Computed values

[HSE] α-Al2O3 (R-3c), Be on Al's site: total magnetization for charge state q = +1 = 2 μ_B, total magnetization for charge state q = 0 = 1 μ_B, total magnetization for charge state q = -1 = 0 μ_B
[r²SCAN] alpha-stannous tungstate: closest W–O contact distance = 1.79 Å, closest Sn–O contact distance = 2.18 Å
[r2SCAN+rVV10] rock-salt strontium selenide (Fm-3m), (2 1 0) slab, a half layer of SrSe termination above SrSe: outward relaxation of surface Sr atoms relative to the slab center = -0.11 Å, outward relaxation of surface Se atoms relative to the slab center = 0.03 Å
[HSE] β-gallium(III) oxide (C2/m), chlorine-lithium pair (Cl_O–Li_Ga) (remark: the host may rearrange around Cl_O–Li_Ga(+2)): E_bind (Fermi level at the host's own trapped hole's level, positive = bound) = 0.84 eV